Computed values

formula, symmetry, system, theory, magnetic moment per atom [μB per atom]
Cr2OSBr2, Pmmn, external pressure of 1 GPa, r²SCAN, 1.00